r²SCAN predicts that Hf3ZrO8 in P-1, no. 2 has a C45 of 10.6 GPa, a C46 of -0.7 GPa and a C56 of 0.8 GPa. r²SCAN gives GdYO2Se in P3m1, no. 156 a me* of 0.86 m0. HSE06 predicts that Rb2CeS2Cl2 in I4/mmm, no. 139 has a calculated Eg (direct) of 1.45 eV, a calculated band gap with SOC of 1.28 eV and a calculated direct gap Eg,dir with spin-orbit coupling included of 1.28 eV. r²SCAN predicts that Rh6B2P in C2/m has a number of 4d electrons per rhodium atom in filled states of 8.2, a rhodium 4d band centre (filled states only, Fermi level at zero) of -2.83 eV, a number of 2p electrons per boron atom in filled states of 2.3, a boron 2p band centre (filled states only, Fermi level at zero) of -4.41 eV, a number of 3p electrons per phosphorus atom in filled states of 3.2 and a phosphorus 3p band centre (filled states only, Fermi level at zero) of -5.99 eV. r²SCAN predicts that Sr2Ge2S5 in P21/c, no. 14 has a Pugh ratio (K/G) of 1.73, a longitudinal sound velocity of 4.22 km/s, a shear-wave speed cs of 2.41 km/s, an average speed of sound of 2.68 km/s, a characteristic Debye temperature Θ of 276 K and a κph,min of 0.60 W/m·K. r²SCAN predicts that NiAu2Ga2 in P21/m, no. 11 has a density of states at the Fermi level of 0.35 per eV per atom. r²SCAN gives CrTi4N5 in I4/mmm a ΔEf of -1.7 eV atom⁻¹. r²SCAN predicts that La4Mg3Ni in P4/mmm has a volume scaling exponent of the magnetic moment of 1.87 and a bulk modulus of elasticity of 39.6 GPa. r2SCAN+rVV10 gives NaBaAsS3 in P21/c, no. 14 a magnitude of e²qQ/h at the Ba site of 13.8 MHz, a maximum barium nuclear quadrupole resonance (NQR) frequency of 6.97 MHz, an As-site Vzz of -17.8 ×10²¹ V/m², an As-site field-gradient asymmetry parameter of 0.14, a magnitude of e²qQ/h at the As site of 134 MHz and a maximum arsenic nuclear quadrupole resonance (NQR) frequency of 67.2 MHz. r²SCAN predicts that Mg3Au7 in C2/m, no. 12 has a N(EF) including spin-orbit coupling of 0.28 per eV per atom. r2SCAN+rVV10 gives NaCrGeSe3 in P21/m, no. 11 an in-plane mh* of 0.74 m0, a mdh* of 0.85 m0, an effective density of states in the valence band at room temperature of 2e+19 per cm³, a ΔE to next VB (same spin) of 0.45 eV and an absolute VBM↑–VBM↓ separation of 0.11 eV. r²SCAN gives Ho4NiGa12 in Im-3m, no. 229 an ε1 at 633 nm of -5.0 and an Im(ε) at 633 nm of 33.